Computed values

According to HSE06, Nb2Rh2InSb (space group I-42d) has a computed VBM–CBM gap of 0.89 eV.

At the MACE-MPA-0 (machine-learned potential) level, Fe substituting for Ru in Ca2RuNiGe2 (space group P-4m2) (on 1 of 4 sublattice sites) shows a substitution energy E_sub of 0.57 eV.

At the r2SCAN level, Ag2GeS3 (space group P2_1/c) shows a m_e* of 0.21 m_0.

According to AM05, a slab model of the (101) surface of MnFe2Al3 (t_film ≈ 8 Å, surface ∥ parent {310}_cubic, outermost Al → Ga) has a work function Φ of 3.96 eV.

According to LDA, the (11-20) surface plane of KO3Br (space group R3m) (slab thickness = 11.9 Å) has a conduction band minimum below the vacuum level of 3.37 eV.

At the HSEsol+SOC level, the (001) surface of NiGe (space group P4/nmm) (4.8 Å film) (remark: doubtful: it includes the strain energy of another functional's geometry) shows a surface energy of 1.36 J m⁻².

According to rMS-RPBEl, Ba substituting for K (site 2 of 2) in K2SrSnCl6 (space group R3) (on 1 of 6 sublattice sites) has a net μ_spin per cell of 1 Bohr magnetons and a highest spin moment of any atom of 0.405 Bohr magnetons.

At the PBEsol level, the (110) surface plane of V4MoIr5 (space group P4/mmm) (slab thickness = 5.8 Å) shows a work function Φ of 4.92 eV.

According to GAM, a freestanding sheet of VPt3S3Se5 (space group Cm) (1-layer slab) (remark: doubtful: it includes the strain energy of another functional's geometry) has a ΔE_f of -0.13 eV/atom.

At the HSE06 level, Bi substituting for Se in a sheet of NbWS3Se (on 1 of 6 sublattice sites) shows a DOS within ~0.4 eV of E_F of 0.271 states/eV per atom.

At the r2SCAN level, a neutral Cr vacancy (next to 4 C and 2 N) in CrTiCN (space group P-1) (32-atom cell, from the pure elements) (remark: doubtful: it includes the strain energy of another functional's geometry) shows a defect formation energy of 4.04 eV.

At the HSE06 level, Hf substituting for Zr in Zr2V3Mn (space group R-3m) (on 1 of 8 sublattice sites) shows a DOS within ~0.4 eV of E_F of 0.792 states/eV per atom.

According to r2SCAN-L, Ba2MgRuO6 (space group Fm-3m) (remark: not the ground state) has a DOS within ~0.4 eV of E_F of 0.351 states/eV per atom, a spin polarisation near the Fermi level of 86.95 % and a highest spin moment of any atom of 1.274 Bohr magnetons.

At the vdW-DF-cx level, the (100) surface plane of Ru4Ir4Co (space group I4/mmm) (slab thickness = 8.0 Å) shows a work function Φ of 4.24 eV.

According to MACE-MPA-0 (machine-learned potential), ZrGa2Al (space group I-4m2) has a Hill shear modulus of 76.76 GPa, a Young's modulus E in the Hill approximation of 182.4 GPa, a single-crystal elastic constant C11 of 197.2 GPa, a single-crystal elastic constant C12 of 99.82 GPa, a single-crystal elastic constant C13 of 31.15 GPa and a single-crystal elastic constant C33 of 174.0 GPa.

According to HSE06, neutral interstitial Nb in ZrNb2Al (space group P4/mmm) (32-atom simulation cell) has a DOS within ~0.4 eV of E_F of 0.606 states/eV per atom.